DFT results

Crystal	Space group	Case	Functional	Remark	Result
GaPHCl	#164	-	r2SCAN+rVV10	-	net magnetic moment μ 0.00 Bohr magnetons per atom
Y₂O₂Te	#38	-	r2SCAN	-	crystallographic density D_x 5.49 g/cc; decomposition energy ΔE_d (compound minus competing phases) 28 meV per atom; cohesive energy (E_coh) 6.47 eV atom⁻¹
CsCuS	#63	-	rev-vdW-DF2	-	atomic volume 33.1 Å³ per atom
Ag31Cu(SO4)8Te8	R3	-	r2SCAN	-	crystallographic density D_x 6.52 g/cc; decomposition energy ΔE_d (compound minus competing phases) 6 meV per atom; cohesive energy (E_coh) 3.57 eV atom⁻¹
TiCu₂Zn	#225	-	r2SCAN	-	computed energy band gap 0.00 eV
BiReO₅	#19	-	r2SCAN	-	atomic volume 17.9 Å³ per atom
Mg₄TeSe₃	#166	point defect Hᵢ	the study of a defect (r2SCAN+rVV10, against HSE06's band edges)	-	defect formation enthalpy at mid-gap E_F under the growth conditions most favourable to the defect 1.92 eV
Ni(NO₃)₂	#148	-	r2SCAN+U+rVV10	the magnetic order is undecided	maximum local moment m_max 1.73 Bohr magnetons; saturation magnetization 0.24 T; magnetic energy difference ΔE = E_other − E_FM (lowest-energy other order) 0.0 meV per magnetic atom
BiW2Se3SBr2Cl	P1	-	r2SCAN	-	formation energy -0.76 eV atom⁻¹
KLuCu3Ni3(P2O7)4	P2	-	r2SCAN+U	-	crystallographic density D_x 4.32 g/cc; decomposition energy ΔE_d (compound minus competing phases) 46 meV per atom
CaY₂Ir₂GeSi₂	#63	-	r2SCAN	-	crystallographic density D_x 7.78 g/cc; decomposition energy ΔE_d (compound minus competing phases) 43 meV per atom; cohesive energy (E_coh) 5.74 eV atom⁻¹; Fermi-level density of states 0.45 per eV per atom
hexagonal perovskite Ba₃ZnRu₂O₉	-	-	r2SCAN	-	maximum local moment m_max 1.41 Bohr magnetons; saturation magnetization 0.00 T; magnetic energy difference ΔE = E_other − E_FM (lowest-energy other order) -83 meV per magnetic atom
K₅Pt₂H₂S₄O₁₂ICl₄	#8	start: r²SCAN	G0W0 from r2SCAN	-	lowest direct E_g^QP (G0W0 from r2SCAN) 2.83 eV; energy of the minimum direct gap above E_g in r²SCAN-based G₀W₀ 0.00 eV
SrLaGaO₄	#63	point defect Hᵢ	derived from HSE06, and from the study of a defect (r2SCAN, against HSE06's band edges)	-	formation energy of H⁺ with the Fermi level at the H donor level 1.58 eV
MnFeGa₂ (110) surface	#123	-	r2SCAN	-	γ_surf 1.55 J/m2
TiRu4Ta3O16	Pmm2	-	r2SCAN	the magnetic order is undecided	net magnetic moment μ 0.12 Bohr magnetons per atom